First-principles data

Zn on Y's site in cubic Y2O3 (Ia-3) (on the Y site with 6 O neighbours at a mean 2.28 Å, net spin 1 μB at charge 0 and 0 μB at charge -1) was studied in HISS (remark: the same atoms are lower as another defect; such values missed their lab check), where its vertical photoluminescence energy for electron capture at charge 0 equals 3.39 eV and its vertical optical ionization energy, electron to the conduction band, initial charge state -1 equals 6.05 eV.